When Rb2PtNpO6 [I4/mmm] is calculated with HSE06, the computed E_g^dir is 0.35 eV.